Calculations on cubic Al(100) deposited on orthorhombic Y₃GaO₆(110) with r2SCAN+rVV10 (remark: this method failed a lab check: work of separation) yield a separation work of 1.08 J/m^2.
Calculations on rhombohedral Sb₂TeSe₂(0001) with a cubic SrF₂(111) overlayer with r2SCAN+rVV10 with HSE06 band edges yield a VBM of SrF₂ relative to Sb₂TeSe₂ of -4.12 eV and a CBM of SrF₂ relative to Sb₂TeSe₂ of 4.45 eV.
Calculations on In0.5Ga0.5P/In0.375Al0.0625Ga0.5625As0.125P0.875 on GaAs(001) with HSE06 + spin-orbit coupling yield a CBM of In₀.₃₇₅Al₀.₀₆₂₅Ga₀.₅₆₂₅As₀.₁₂₅P₀.₈₇₅ relative to In₀.₅Ga₀.₅P of 0.0470 eV, a VBM of In₀.₅Ga₀.₅P relative to In₀.₃₇₅Al₀.₀₆₂₅Ga₀.₅₆₂₅As₀.₁₂₅P₀.₈₇₅ of -0.0697 eV, a calculated energy gap of In₀.₅Ga₀.₅P of 1.94 eV and a calculated energy gap of In₀.₃₇₅Al₀.₀₆₂₅Ga₀.₅₆₂₅As₀.₁₂₅P₀.₈₇₅ of 1.92 eV.
Calculations on trigonal SrMg₂As₂(0001) deposited on cubic Cs₂ZrCl₆(111) with r2SCAN+rVV10 yield a separation work of 0.338 J/m^2, a shortest nearest-neighbour distance across the interface of 2.82 Å and an interfacial dipole shift of 0.364 eV.